Cleavage through a sheet of interstitial H in the (110) plane of InP (F-43m) (2.03 H per nm² or 1 per 2 primitive cells of the plane, neutral cell, cut between atomic planes 2.09 Å apart, with In and P outermost on both sides) was studied in PBEsol on rescaled r2SCAN geometries (remark: not checked against measurements; may be of another magnetic state), where its change in relaxed work of separation per H atom (bulk-to-surface segregation energy, negative if embrittling) equals -1.19 eV, its relaxed (W_sep − W_sep,pure)/W_sep,pure equals -28.3 % and its relaxed cleavage energy (sum over both faces) equals 0.990 J/m².